amorphous HfO₂ with 6.7 OH per 100 Å² of surface, reaction [C5H7O2]* + HfCp2Cl2 → Cl* + [C5H7O2]Hf(C5H5)2Cl* (HfCp2Cl2 = dichlorobis(cyclopentadienyl)hafnium) at a full inhibitor layer of acetylacetone (enol) (bound by Hacac + OH* → C5H7O2* + H2O; 3.3 per nm²), 1.19 nm² cell, gas at 10 Pa by transition-state theory on HSE06-D3(BJ)//r²SCAN+rVV10 (remark: not checked against measurements; from a constrained structure, not a true saddle; one patch of a glass that a learned potential made; the product can fall back, so it assumes a further step that takes 1 s; with estimated vibrations) => log10 of the net rate per site in s⁻¹ at 150 °C, ignoring competing reactions -18.4, log10 of the net rate per site in s⁻¹ at 250 °C, ignoring competing reactions -15.0, log10 of the net rate per site in s⁻¹ at 350 °C, ignoring competing reactions -13.7
one Au atom on a free-standing trigonal-prismatic (1H) MoSe₂ monolayer missing one Se atom from its upper face, at the transition state for passing through by r²SCAN+rVV10 => E_def(sheet) 5.41 eV
CO adsorbed on Si-terminated tetragonal MoSi2(112) precovered with 15.7 Si per nm², 1.65 nm² cell by r²SCAN+rVV10//rev-vdW-DF2 (remark: the same calculation in rev-vdW-DF2 missed its lab check on clean surfaces; the surface itself rearranges; the layer rearranges into a lower form than its reference; the search may have missed a lower arrangement of the layer; the layer is metastable) => energy of adsorption (negative = exothermic) -1.00 eV
Si₀.₅Ge₀.₅(100)-(2×1) precovered with 1 ML Cl (one per dimer atom), after adsorptive uptake of 19.6 O/nm², 1.23 nm² cell by r²SCAN+rVV10 (remark: a rebuilt layer, which a real surface needn't reach; one random arrangement of the alloy; this method missed its lab check on level shifts) => vacuum level offset between the modified and unmodified surfaces (modified minus unmodified), referenced to the bulk-like region of the slab -0.39 eV
Fe (iron) (space group #229), cleavage fracture on a (110) plane decorated with Ni_Fe substitutional defects, 4.55 Ni per nm² or 1 per 4 primitive cells of the plane, neutral cell, cut between atomic planes 1.97 Å apart by DFT (PBEsol) (remark: not checked against measurements) => ideal work of separation to form two relaxed surfaces 5.46 J/m2
IrO₂ (iridium oxide) (space group #136), interstitial H (Hᵢ) diffusion, no tunneling, in the slowest direction, within the (001) plane by r²SCAN + harmonic transition-state theory (remark: not checked against measurements) => log10 of the diffusion coefficient in m²/s at 100 °C -29.3, log10 of the diffusion coefficient in m²/s at 400 °C -18.9, log10 of the diffusion coefficient in m²/s at 800 °C -14.1, apparent activation energy of the diffusion coefficient at 400 °C 1.73 eV, common logarithm of the diffusion frequency factor D₀ in m²/s at 400 °C -6.0
N on O's site in amorphous In-Zn oxide (In:Zn = 1:3), at an O site originally bonded to Zn at 1.96 Å, Zn at 1.96 Å, Zn at 2.00 Å, Zn at 2.05 Å by HSE06 (relaxed in HSE06) (remark: a learned potential made the glass; not checked against measurements, and a related check on crystals missed; one site in one model) => effective U of the defect 0.32 eV
reaction cyclo[CH2CH2CH2CH2CH]* → cyclo[CH2CH2CH2CHCH]* + H* on N-terminated ε-TaN(10-11) by harmonic transition-state theory on rev-vdW-DF2 (remark: this method missed its lab check on barriers) => base-10 logarithm of the forward reaction rate constant in s⁻¹ at 200 °C 10.9, base-10 logarithm of the forward reaction rate constant in s⁻¹ at 300 °C 11.4, base-10 logarithm of the forward reaction rate constant in s⁻¹ at 400 °C 11.7, log₁₀(k_−1/s⁻¹), reverse step, per site with θ = 1 for each reacting adsorbate, T = 300 °C 3.8
WSi₂ (tungsten disilicide) (space group #139), C11b structure, in shear on (001) along [110], other stresses relaxed by r2SCAN meta-GGA => separation of the neighboring silicon atoms pulled apart most when sheared to 0% strain 2.628 angstrom, separation of the neighboring silicon atoms pulled apart most when sheared to 1.4% strain 2.648 angstrom, separation of the neighboring silicon atoms pulled apart most when sheared to 3.5% strain 2.679 angstrom, separation of the neighboring silicon atoms pulled apart most when sheared to 7% strain 2.733 angstrom, separation of the neighboring silicon atoms pulled apart most when sheared to 10.5% strain 2.788 angstrom, separation of the neighboring silicon atoms pulled apart most when sheared to 14% strain 2.843 angstrom
gaseous GaO(OH), name: hydroxooxogallium by ωB97X-D3(BJ) => harmonic frequency 1 of 6 (lowest to highest) 186 1/cm, harmonic frequency 2 of 6 (lowest to highest) 196 1/cm, harmonic frequency 3 of 6 (lowest to highest) 718 1/cm, harmonic frequency 4 of 6 (lowest to highest) 826 1/cm, harmonic frequency 5 of 6 (lowest to highest) 984 1/cm, harmonic frequency 6 of 6 (lowest to highest) 3896 1/cm
clean W(110), NH3 adsorbed on a full inhibitor layer of acetylacetone (enol) (bound by Hacac → C5H7O2* + ½ H2; 2.7 per nm²), 1.48 nm² cell, gas at 10 Pa by transition-state theory on rev-vdW-DF2//r²SCAN+rVV10 (remark: r2SCAN+rVV10 missed its lab check on layers' densities and losses) => log10 θ_eq of the intact molecule at 250 °C, neglecting reactions -9.8
gas-phase protolysis Rh(Me-amd)(CO)2 + HCOOH → Rh(HCOO)(CO)2 + HMe-amd, HMe-amd: N,N'-dimethylacetamidine, Me-amd: N,N'-dimethylacetamidinate by transition-state theory with Eckart tunneling on r²SCAN-D4//ωB97X-D3(BJ) (remark: the same calculation in ωB97M-V missed its lab check on rates; overstated, as the saddle lies below the reactants) => log10 k_HPL at 100 °C (k in cm³/molecule/s) -15.5, log10 k_HPL at 200 °C (k in cm³/molecule/s) -15.6, log10 k_HPL at 300 °C (k in cm³/molecule/s) -15.6, log10 k_HPL at 400 °C (k in cm³/molecule/s) -15.5